With r2SCAN, we obtain for BaZnBO3F (P-6) (+2% biaxial strain in the (11-20) plane) (remark: without LO-TO splitting) a highest-frequency Γ mode without LO–TO splitting of 1244 cm-1.